Simulation summary

antifluorite K₂Te by PBEsol (remark: doubtful) -> hole mass (harmonic mean over directions) 8.447 m_e
cubic BaF₂ (Fm3̄m), +3% uniaxial strain along [110] by PBE (remark: doubtful) -> hole mass (harmonic mean over directions) 4.359 m_e
wurtzite CdSe (P63mc), at 1 GPa by GLLB-SC -> hole mass (harmonic mean over directions) 0.263 m_e [experiment: CdSe (P63mc) at ambient pressure: hole mass = 0.6 m_e (density-of-states)]
hexagonal ZnTe (P6₃mc), at 6 GPa by PBEsol+D3(BJ)+SOC -> hole mass (harmonic mean over directions) 0.201 m_e [experiment: ZnTe (phase not stated) at ambient pressure: hole mass = 0.6 m_e (directional geometric average mass)]
B₂NP (P4̄m2), -1.5% biaxial strain in the (001) plane, other dimensions held by PBEsol -> hole mass (harmonic mean over directions) 0.282 m_e, energy relative to the unstrained cell 7.166 meV/atom, mean in-plane stress, positive in tension -9.176 GPa
AlGaN₂ (P3m1), -1.2% biaxial strain in the (0001) plane by PBEsol -> hole mass (harmonic mean over directions) 0.592 m_e, shear modulus (Hill average) 112.8 GPa, Young's modulus (Hill average) 287.2 GPa, elastic constant C11 382.2 GPa, elastic constant C12 151.2 GPa
cubic perovskite SrCsCl₃ by r2SCAN (remark: doubtful) -> hole mass (harmonic mean over directions) 2.143 m_e
cubic BAs (F4̄3m) by r2SCAN -> hole mass (harmonic mean over directions) 0.219 m_e
Al₃P₂N (Imm2) by PBEsol (remark: doubtful: the gap is so narrow that the bands may be inverted) -> hole mass (harmonic mean over directions) 0.499 m_e
ZnHgS₂ (P3m1) by PBEsol -> hole mass (harmonic mean over directions) 0.160 m_e, shear modulus (Hill average) 22.12 GPa, Young's modulus (Hill average) 59.73 GPa, elastic constant C11 90.38 GPa, elastic constant C12 50.63 GPa
hexagonal Li3P (P63/mmc), +0.5% biaxial strain in the (11-20) plane by PBE+D3 -> hole mass (harmonic mean over directions) 0.668 m_e, energy relative to the unstrained cell 0.247 meV/atom, mean in-plane stress, positive in tension 0.545 GPa
Na2HI (P4/mmm) by LDA -> hole mass (harmonic mean over directions) 1.070 m_e
InSc₂N₃ (P3̄m1) by PBEsol -> hole mass (harmonic mean over directions) 0.394 m_e, shear modulus (Hill average) 124.6 GPa, Young's modulus (Hill average) 310.1 GPa, elastic constant C11 402.4 GPa, elastic constant C12 112.7 GPa
Nowotny–Juza MgLiAs, at 10 GPa by MS2 -> hole mass (harmonic mean over directions) 0.352 m_e
Al₃PAs₂ (P3m1), +2% biaxial strain in the (10-10) plane by r2SCAN -> hole mass (harmonic mean over directions) 0.296 m_e
Cu₄I₃Cl (P4̄3m) by PBE -> hole mass (harmonic mean over directions) 0.493 m_e, energy of mixing from CuI and CuCl in the F-43m structure 19.07 meV/atom
InBN₂ (P4̄m2) by LDA -> hole mass (harmonic mean over directions) 0.340 m_e
GaYN₂ (P3m1) by GLLB-SC (remark: doubtful) -> hole mass (harmonic mean over directions) 1.667 m_e
alpha-BeSO₄, +2.4% biaxial strain in the (001) plane, other dimensions held by PBEsol (remark: doubtful) -> hole mass (harmonic mean over directions) 6.143 m_e
Zn₂STe (P4̄m2), +3.6% biaxial strain in the (001) plane by TASK -> hole mass (harmonic mean over directions) 0.338 m_e
Li₂Se (Fm3̄m), on the lattice of Li2S by LDA -> hole mass (harmonic mean over directions) 0.507 m_e
LaRbS₂ (R3̄m) by TASK (remark: doubtful) -> hole mass (harmonic mean over directions) 0.942 m_e
zinc-blende CdTe (F4̄3m), -2.4% biaxial strain in the (001) plane by WC -> hole mass (harmonic mean over directions) 0.128 m_e [experiment: unstrained CdTe (F-43m): hole mass = 0.72 m_e]
MgCa₂C₃N₆ (C2/m) by LDA -> hole mass (harmonic mean over directions) 0.926 m_e, energy of mixing from CaCN2 and MgCN2 in the R-3m structure 10.96 meV/atom
cassiterite (SnO₂), -1.5% biaxial strain in the (001) plane by PBE -> hole mass (harmonic mean over directions) 1.458 m_e
Na₄Br₃Cl (Pm3̄m) by rSCAN -> hole mass (harmonic mean over directions) 1.096 m_e, energy of mixing from NaCl and NaBr in the Fm-3m structure 9.070 meV/atom
ZrLi₂N₂ (P3̄m1), -1.6% biaxial strain in the (0001) plane by PBE -> hole mass (harmonic mean over directions) 0.518 m_e
Mg₂CaSb₂ (P3̄m1), -1% biaxial strain in the (0001) plane by WC -> hole mass (harmonic mean over directions) 0.221 m_e
NiTiGe half-Heusler by PBEsol -> hole mass (harmonic mean over directions) 0.878 m_e, shear modulus (Hill average) 90.43 GPa, Young's modulus (Hill average) 228.3 GPa, elastic constant C11 263.9 GPa, elastic constant C12 108.3 GPa
Ge₂STe (R3m), +0.5% biaxial strain in the (0001) plane by rev-vdW-DF2 (remark: doubtful) -> hole mass (harmonic mean over directions) 0.222 m_e
GaAl2P2Sb (I-4m2), on the lattice of GaAl2P2As by WC (remark: doubtful) -> hole mass (harmonic mean over directions) 0.247 m_e
Al₂GaN₃ (I4/mmm), +3% uniaxial strain along [100] by revTPSS (remark: doubtful) -> hole mass (harmonic mean over directions) 0.528 m_e